First-principles data

* Al(CH3)2 adsorbed on Al-terminated Al3Ta(110) precovered with 17.9 Ta per nm², 1.4 nm² cell: rev-vdW-DF2 shortest Al–Ta bond length between adsorbate and surface 2.63 Å, shortest C–Ta bond length between adsorbate and surface 2.53 Å, shortest H–Ta bond length between adsorbate and surface 2.19 Å, longest aluminum-carbon bond length in the adsorbate 2.15 Å, longest carbon-hydrogen bond length in the adsorbate 1.14 Å